Computed values

According to DFT (PBE), a 2D form of Zr₂TiS₆ (uniaxial strain εyy = +2.4%, y in-plane and ⊥ shortest lattice vector) has a conduction band minimum below the vacuum level of 5.55 eV.

At the HSE06@PBE level, a 2D form of MoSe₂ (uniaxial strain εyy = +2.4%, y in-plane and ⊥ shortest lattice vector) shows a conduction band minimum below the vacuum level of 3.65 eV.

At the rSCAN level, a sheet of GaS (on the lattice of GaSe) shows a conduction band minimum below the vacuum level of 4.46 eV.

At the DFT (PBE) level, a sheet of Sn2Ge2P2IBr (+0.75% biaxial strain in its plane) (remark: doubtful: the k-points may have missed a band edge, or a crossing of bands) shows a conduction band minimum below the vacuum level of 4.22 eV.